Simulation summary

InAuPdY(110) surface [F-43m] (9.6 Å slab) was studied in HSE06 (remark: doubtful: it includes the strain energy of another functional's geometry), where its surface formation energy equals 1.0 J/m^2.

Al4Ru5W(110) surface [P4/mmm] (8.4 Å slab) was studied in PBEsol, where its work function equals 4.9 eV.

Within r²SCAN, InAl3Zn4Rh4Ir4 [P-42m] is found to have an incompressibility of 216 GPa.

A neutral Ga vacancy (next to 2 S and 2 Se) in GaSeS [P1] (36-atom cell) was studied in SCAN+rVV10, where its calculated largest gap near E_F equals 0.534 eV and its calculated HOMO-LUMO energy gap ΔE_HL equals 0.000 eV.

Within BEEF-vdW, the neutral point defect V_Te in a sheet of Ti2SiAsTe2 (supercell of 24 atoms) (remark: doubtful) is found to have a work function of 4.7 eV.

Within OFR2, Ge substituting for Al in SrNi3Al2 [P6/mmm] (1 in 12) is found to have an average DOS within approximately ±0.4 eV of the Fermi level of 0.469 states/eV per atom.

Within PBEsol+DMFT, the point defect Sn_Cr (8-fold site) in VCr4Te8 [P-3m1] (on 1 of 8 sublattice sites) is found to have a maximum dynamically screened moment of a d shell in the paramagnetic state of 3.202 μB and a largest instantaneous d-shell magnetic moment of 3.446 μB.

Within HSE06, the neutral point defect V_Ca in CuCa2N2 [I4/mmm] (supercell of 25 atoms) is found to have an average DOS within approximately ±0.4 eV of the Fermi level of 0.458 states/eV per atom.